DFT results

La4As2SbP (P4/mmm, No. 123) by r2SCAN → energy of mixing ΔE_mix (reference states: La2AsSb and La2AsP, both in space group P4/mmm) 26.44 meV per atom